- ZrS3 on GeI2: r2SCAN+rVV10 with HSE06 band edges (remark: this method failed a lab check: barrier for holes) band offset VBM(bottom layer) − VBM(top layer) 0.372 eV